rigid-ion Morse (force field) predicts that Mn2CoO3 [P-3m1, trigonal] (remark: doubtful: it relaxed to a cell whose proportions differ from the given one's by over 8%) has a shear modulus (Hill average) of 80.42 GPa, a Young's modulus (Hill average) of 201.9 GPa, an elastic constant C11 of 243.4 GPa, an elastic constant C12 of 86.89 GPa, an elastic constant C13 of 81.60 GPa and an elastic constant C33 of 251.2 GPa.
WC gives ScFeO3 [R-3] (remark: doubtful: it includes the strain energy of another functional's geometry) a formation energy of -2.35 eV per atom.
r2SCAN predicts that PdCd3 [Pm-3m] has a volume of 18.5 Å³ per atom.
MACE-MPA-0 (machine-learned potential) gives a sheet of Mo3Nb2VS12 (+3% biaxial strain in its plane) an energy relative to the unstrained cell of 25.10 meV/atom and a mean in-plane stress, positive in tension of 4.001 N/m.